## Zr2CoNi in Amm2
hybrid DFT (HSE06) results
theoretical VBM–CBM gap: 0.0 eV

## Ca6HfS8 in Fm-3m
SOGGA11-X results
theoretical VBM–CBM gap: 5.1 eV